First-principles data

ZrNbGe2As2 (space group P4mm) | HSE06 | density of states N(E) averaged over approximately EF ± 0.2 eV: 0.209 states/eV per atom | shear modulus (VRH average): 57.23 GPa | polycrystalline Young's modulus (Hill): 150.8 GPa | c11: 251.7 GPa | c12: 88.22 GPa | c13: 64.63 GPa
Zn3Hg2S2Te3 (space group R3m), +1% biaxial strain parallel to (10-10), zero out-of-plane strain | r2SCAN (remark: without LO-TO splitting) | highest Γ-point phonon frequency: 309 cm-1